Compound; Symmetry; Theory; Remark; Enthalpy of mixing ΔH_mix from the F-43m end members ZnSe and ZnO [meV/atom]
Zn2SeO; P-4m2; rSCAN; doubtful: it includes the strain energy of another functional's geometry; 176.1